Calculated properties

A surface Co atom (bonded to H and 9 Co, and to C of the adsorbate; 0.1 Å above the adsorbate-free surface's top heavy atom) beside reacted RuCp2 (split into C10H9Ru (on Co) and H (on Co)) on adsorbate-free Co(0001) (areal coverage of 1.19 per square nanometer) was studied in r2SCAN ΔSCF on r2SCAN+rVV10 geometries (remark: its lab check passed, but had no case like this; its calibration, in a metal, may not carry over; other products may be lower; about the mean of a spin-split line), where its binding energy E_b of the cobalt 2p3/2 level with respect to the Fermi energy after calibration to one experimental line equals 778.30 eV.